We ran PBEsol+Gutzwiller on Hf2Zr2Mo3Mn5 [#187] and found that its mass enhancement in the Gutzwiller approximation is 1.22, its electronic specific heat coefficient per formula unit (Gutzwiller approximation) is 62.2 mJ/(mol K²) and its Gutzwiller rms local moment √⟨m_z²⟩ at the most magnetic site is 2.01 Bohr magnetons. When Sr3Ti4Si16N28 [P-43m] is calculated with r²SCAN+Gutzwiller, the mass enhancement in the Gutzwiller approximation is 1.10, the electronic specific heat coefficient per formula unit (Gutzwiller approximation) is 69.1 mJ/(mol K²) and the Gutzwiller rms local moment √⟨m_z²⟩ at the most magnetic site is 1.29 Bohr magnetons.